Calculated properties

[optB86b-vdW] N2TiZr (#174): electronic DOS in a window of about ±0.4 eV centered on the Fermi energy = 0.595 states/eV per atom
[hybrid DFT (HSE06)] N6NbTi2W3 (#146): electronic DOS in a window of about ±0.4 eV centered on the Fermi energy = 0.269 states/eV per atom
[DFT-PBEsol] hexagonal divanadium nitride: electronic DOS in a window of about ±0.4 eV centered on the Fermi energy = 0.603 states/eV per atom, Γ-point frequency of the computational cell's topmost phonon branch = 690.2 cm⁻¹
[DFT (LDA)] Fe9SiSn2 (#71): electronic DOS in a window of about ±0.4 eV centered on the Fermi energy = 1.030 states/eV per atom, spin polarisation of the electronic states near the Fermi level = -11.96 %, maximum local spin moment = 2.504 μ_B
[DFT-PBEsol] C7Si9 (R3m): electronic DOS in a window of about ±0.4 eV centered on the Fermi energy = 0.237 states/eV per atom
[r2SCAN+SOC] Ag2BeGeTe4 (#121): electronic DOS in a window of about ±0.4 eV centered on the Fermi energy = 0.238 states/eV per atom
[DFT-PBEsol] La3YSc2Se3S3 (Cm), on the lattice of La3YLu2Se3S3: electronic DOS in a window of about ±0.4 eV centered on the Fermi energy = 0.508 states/eV per atom
[mBEEF] GeVW (#129): electronic DOS in a window of about ±0.4 eV centered on the Fermi energy = 0.706 states/eV per atom
[rev-vdW-DF2] CrMoV3 (#63): electronic DOS in a window of about ±0.4 eV centered on the Fermi energy = 1.151 states/eV per atom
[BLYP] NiSe (nickel(II) selenide) (#225): electronic DOS in a window of about ±0.4 eV centered on the Fermi energy = 0.875 states/eV per atom, Γ-point frequency of the computational cell's topmost phonon branch = 154.1 cm⁻¹
[DFT-PBEsol] Ca2Ag5AuGa4 (Immm): electronic DOS in a window of about ±0.4 eV centered on the Fermi energy = 0.360 states/eV per atom, Voigt–Reuss–Hill shear modulus = 35.08 GPa, isotropic Young's modulus in the Voigt–Reuss–Hill (VRH) scheme = 92.20 GPa, Γ-point frequency of the computational cell's topmost phonon branch = 235.2 cm⁻¹, energy of mixing ΔE_mix (reference states: CaAg3Ga2 and CaAu3Ga2, both in space group Cmmm) = -3.884 meV/atom, Poisson's ratio (Voigt–Reuss–Hill average) = 0.314
[WC] Ge (Cmmm): electronic DOS in a window of about ±0.4 eV centered on the Fermi energy = 0.401 states/eV per atom